Simulation summary

Within r2SCAN, a (01-11) slab of ScNi2In2 in P-3m1 (no spin) is found to have a surface energy γ of 1.45 J/m^2.
A (10-14) slab of Sb4TeS2 in R-3m was studied in r2SCAN+D4 (remark: perhaps lowered by a distortion), where its surface energy γ equals 0.37 J/m^2.